Computed values

Ta2W3Mo2 (R-3m); HISS; computed band gap 0.00 eV
ZrCu2Ga (#225), -1.5% uniaxial strain along [111]; PBEsol; computed band gap 0.00 eV